B2 CoFe (Pm-3m), (110) slab, 11.9 Å film
functional: PBEsol
density of states N(E) averaged over approximately E_F ± 0.2 eV: 0.663 states/eV per atom
largest local spin magnetic moment μ_spin: 2.831 μB